Simulation summary

[PBE+D3(BJ)] Cd7S2Se5 (R3m) (remark: doubtful: it includes the strain energy of another functional's geometry): formation energy = -0.57 eV per atom
[AM05] NiPtTi₂Si₂ (P2₁/m, No. 11) (remark: doubtful: it includes the strain energy of another functional's geometry): formation energy = -1.02 eV per atom